Formula & Symmetry & Theory & Remark & Result \\
\hline
trigonal CaMg2P2 & P-3m1 & DD-RSH-CAM & - & calculated band gap 2.3 eV \\
monoclinic Y2FeCrO6 & P21/c & Boltzmann equation in r2SCAN & without scattering by spins & ratio of the best direction's lattice thermal conductivity to the worst's at 300 K by the Boltzmann equation in r2SCAN 1.13; lattice thermal conductivity in its worst direction at 300 K by the Boltzmann equation in r2SCAN 5.70 W/(m K); mean lattice thermal conductivity at 300 K by the Boltzmann equation in r2SCAN 6.03 W/(m K) \\
triclinic ordered Ba2GeTe2.5Se1.5 & P1 & r2SCAN+rVV10 & - & bulk modulus 29 GPa \\
cubic Cu4AgSn & F-43m & Meep, on r2SCAN & - & wire-grid extinction ratio at 248 nm 19.3 dB; wire-grid transmittance at 248 nm 43 % \\